First-principles data

According to rev-vdW-DF2, Mg2NCl (P-6m2) has an average volume per atom of 18.5 Å^3/atom. According to GGA-PBEsol, Mn2Ru2PdPt5Ni6 (Fmm2) has an average volume per atom of 12.9 Å^3/atom.